DFT results

formula, theory, remark, result
single Ir atom adsorbed on Ir(111), transition-state theory on RPBE with r²SCAN+rVV10's prefactor, the same calculation in r2SCAN+rVV10 missed its lab check on barriers, rate per path of hopping in the easiest direction (25 °C) 1.5e+06 s⁻¹; rate per path of hopping in the easiest direction (100 °C) 2.7e+07 s⁻¹; rate per path of hopping in the easiest direction (250 °C) 7e+08 s⁻¹; rate per path of hopping in the easiest direction (400 °C) 4.3e+09 s⁻¹
single Mo adatom on a single pseudomorphic layer of Ru on Cu(111), transition-state theory on PBEsol, "not checked against measurements; a lower route may have been missed; the adatom is partly embedded, or the surface buckles under it; the added element's arrangement is assumed; the prefactor is assumed, and may be tenfold off", rate per path of hopping in the easiest direction (25 °C) 220 s⁻¹; rate per path of hopping in the easiest direction (100 °C) 35000 s⁻¹; rate per path of hopping in the easiest direction (250 °C) 1.2e+07 s⁻¹; rate per path of hopping in the easiest direction (400 °C) 3.3e+08 s⁻¹
a single Ru adatom on Ru(0001) with Sb in a quarter of its top layer, transition-state theory on PBEsol, not checked against measurements; functionals disagree on its spin; the added element's arrangement is assumed, rate per path of hopping in the easiest direction (25 °C) 10 s⁻¹; rate per path of hopping in the easiest direction (100 °C) 1900 s⁻¹; rate per path of hopping in the easiest direction (250 °C) 790000 s⁻¹; rate per path of hopping in the easiest direction (400 °C) 2.2e+07 s⁻¹
single Co adatom on bare Ti-terminated TiN(111), transition-state theory on RPBE with rev-vdW-DF2's prefactor, the same calculation in r2SCAN+rVV10 missed its lab check on barriers; functionals disagree on its spin; the slab's magnetism may be an artefact, rate per path of hopping in the easiest direction (25 °C) 1.1e+10 s⁻¹; rate per path of hopping in the easiest direction (100 °C) 3.3e+10 s⁻¹
single Cu adatom on the Mo_0.75Ir_0.25 top layer of Mo(110), transition-state theory on r²SCAN+rVV10, not checked against measurements; the added element's arrangement is assumed, rate per path of hopping in the easiest direction (25 °C) 35000 s⁻¹; rate per path of hopping in the easiest direction (100 °C) 1.3e+06 s⁻¹; rate per path of hopping in the easiest direction (250 °C) 7.9e+07 s⁻¹; rate per path of hopping in the easiest direction (400 °C) 7.7e+08 s⁻¹
single hydrogen adatom on a bare AlN(101̄0) surface, transition-state theory on r²SCAN+rVV10, this method missed its lab check on barriers, rate per path of hopping in the easiest direction (25 °C) 2.9e-11 s⁻¹; rate per path of hopping in the easiest direction (100 °C) 1.8e-06 s⁻¹; rate per path of hopping in the easiest direction (250 °C) 0.55 s⁻¹; rate per path of hopping in the easiest direction (400 °C) 650 s⁻¹
single Mo adatom on the Ta_0.75Zr_0.25 top layer of Ta(110), transition-state theory on RPBE with r²SCAN+rVV10's prefactor, not checked against measurements; the added element's arrangement is assumed, rate per path of hopping in the easiest direction (25 °C) 9.1e-11 s⁻¹; rate per path of hopping in the easiest direction (100 °C) 3.4e-06 s⁻¹; rate per path of hopping in the easiest direction (250 °C) 0.56 s⁻¹; rate per path of hopping in the easiest direction (400 °C) 440 s⁻¹
lone Ru ad-atom on Hf(0001), transition-state theory on r²SCAN+rVV10 with PBEsol's prefactor, this method missed its lab check on barriers; the program warned about an electronic state; the slab's magnetism may be an artefact, rate per path of hopping in the easiest direction (25 °C) 2.9e+08 s⁻¹; rate per path of hopping in the easiest direction (100 °C) 2e+09 s⁻¹; rate per path of hopping in the easiest direction (250 °C) 1.7e+10 s⁻¹; rate per path of hopping in the easiest direction (400 °C) 5.7e+10 s⁻¹
a single W adatom on Al(111), transition-state theory on PBEsol, "the same calculation in r2SCAN+rVV10 missed its lab check on barriers; functionals disagree on its spin; the prefactor is assumed, and may be tenfold off", rate per path of hopping in the easiest direction (25 °C) 2.8e+09 s⁻¹; rate per path of hopping in the easiest direction (100 °C) 1.6e+10 s⁻¹; rate per path of hopping in the easiest direction (250 °C) 1.3e+11 s⁻¹; rate per path of hopping in the easiest direction (400 °C) 4.6e+11 s⁻¹
single platinum adatom on a bare GaN(101̄0) surface, transition-state theory on r²SCAN+rVV10, this method missed its lab check on barriers, rate per path of hopping in the easiest direction (25 °C) 0.0063 s⁻¹; rate per path of hopping in the easiest direction (100 °C) 5.6 s⁻¹; rate per path of hopping in the easiest direction (250 °C) 13000 s⁻¹; rate per path of hopping in the easiest direction (400 °C) 930000 s⁻¹
single manganese adatom on the clean tantalum-terminated (0001) surface of θ-TaN, transition-state theory on RPBE with rev-vdW-DF2's prefactor, "the same calculation in r2SCAN+rVV10 missed its lab check on barriers; only a scale, as the barrier is under 3 kT", rate per path of hopping in the easiest direction (25 °C) 6.8e+10 s⁻¹; rate per path of hopping in the easiest direction (100 °C) 1e+11 s⁻¹; rate per path of hopping in the easiest direction (250 °C) 1.7e+11 s⁻¹; rate per path of hopping in the easiest direction (400 °C) 2.3e+11 s⁻¹
single Mo adatom on the W_0.75Ag_0.25 top layer of W(110), transition-state theory on RPBE with r²SCAN+rVV10's prefactor, not checked against measurements; the added element's arrangement is assumed, rate per path of hopping in the easiest direction (25 °C) 6.4e-20 s⁻¹; rate per path of hopping in the easiest direction (100 °C) 1.8e-13 s⁻¹; rate per path of hopping in the easiest direction (250 °C) 3.9e-06 s⁻¹; rate per path of hopping in the easiest direction (400 °C) 0.045 s⁻¹
single Cu adatom on a single pseudomorphic layer of Ni on Co(0001), transition-state theory on r²SCAN+rVV10 with RPBE's prefactor, "not checked against measurements; the added element's arrangement is assumed; only a scale, as the barrier is under 3 kT", rate per path of hopping in the easiest direction (25 °C) 1.5e+11 s⁻¹; rate per path of hopping in the easiest direction (100 °C) 2.4e+11 s⁻¹; rate per path of hopping in the easiest direction (250 °C) 4.2e+11 s⁻¹; rate per path of hopping in the easiest direction (400 °C) 5.6e+11 s⁻¹
single carbon adatom on a bare TaC(100) surface, transition-state theory on rev-vdW-DF2 with r²SCAN+rVV10's prefactor, the same calculation in r2SCAN+rVV10 missed its lab check on barriers, rate per path of hopping in the easiest direction (25 °C) 0.24 s⁻¹; rate per path of hopping in the easiest direction (100 °C) 120 s⁻¹; rate per path of hopping in the easiest direction (250 °C) 150000 s⁻¹; rate per path of hopping in the easiest direction (400 °C) 8e+06 s⁻¹
isolated Rh adatom on Rh(111) with in-surface Ta at a concentration of 1/4 ML, transition-state theory on RPBE with PBEsol's prefactor, not checked against measurements; the program warned about an electronic state; the added element's arrangement is assumed, rate per path of hopping in the easiest direction (25 °C) 82 s⁻¹; rate per path of hopping in the easiest direction (100 °C) 10000 s⁻¹; rate per path of hopping in the easiest direction (250 °C) 2.5e+06 s⁻¹; rate per path of hopping in the easiest direction (400 °C) 5.4e+07 s⁻¹
single Ni self-adatom on Ni(111) under 1.5% biaxial tension, transition-state theory on RPBE, "not checked against measurements; only a scale, as the barrier is under 3 kT", rate per path of hopping in the easiest direction (100 °C) 1.2e+11 s⁻¹; rate per path of hopping in the easiest direction (250 °C) 2.8e+11 s⁻¹; rate per path of hopping in the easiest direction (400 °C) 4.5e+11 s⁻¹
lone Au ad-atom on Pd(111), transition-state theory on r²SCAN+rVV10 with PBEsol's prefactor, this method missed its lab check on barriers; the slab's magnetism may be an artefact, rate per path of hopping in the easiest direction (25 °C) 7.7e+09 s⁻¹; rate per path of hopping in the easiest direction (100 °C) 2.2e+10 s⁻¹
a single Mo adatom on bare MgO(100), transition-state theory on rev-vdW-DF2 with r²SCAN+rVV10's prefactor, the same calculation in r2SCAN+rVV10 missed its lab check on barriers, rate per path of hopping in the easiest direction (25 °C) 3.4e+09 s⁻¹; rate per path of hopping in the easiest direction (100 °C) 1e+10 s⁻¹; rate per path of hopping in the easiest direction (250 °C) 3.6e+10 s⁻¹
lone Mn ad-atom on Ag(111), transition-state theory on RPBE with r²SCAN+rVV10's prefactor, "the same calculation in r2SCAN+rVV10 missed its lab check on barriers; only a scale, as the barrier is under 3 kT", rate per path of hopping in the easiest direction (25 °C) 3.2e+11 s⁻¹; rate per path of hopping in the easiest direction (100 °C) 4.4e+11 s⁻¹; rate per path of hopping in the easiest direction (250 °C) 6.4e+11 s⁻¹; rate per path of hopping in the easiest direction (400 °C) 7.8e+11 s⁻¹
adsorbed In monomer on graphene, transition-state theory on r²SCAN+rVV10, "this method missed its lab check on barriers; the prefactor is assumed, and may be tenfold off", rate per path of hopping in the easiest direction (25 °C) 2.4e+11 s⁻¹
single Al atom adsorbed on the H-passivated Si(100)-2×1 surface with one H per dimer atom, transition-state theory on HSE06//r²SCAN+rVV10 with r²SCAN+rVV10's prefactor, "the same calculation in r2SCAN+rVV10 missed its lab check on barriers; may depend on the cell and k-mesh; only a scale, as the barrier is under 3 kT", rate per path of hopping in the easiest direction (250 °C) 2.8e+11 s⁻¹; rate per path of hopping in the easiest direction (400 °C) 4.6e+11 s⁻¹